formula, symmetry, system, theory, bandwidth W of the frontier d manifold [eV], largest hopping integral in the frontier d bands [eV], spread in frontier d-orbital energies εd [eV]
VSi2O6, #2, bands: r2scan, r²SCAN, 0.51, 0.127, 0.00
cupric chloride, #58, bands: r2scan, r²SCAN, 0.61, 0.096, 0.00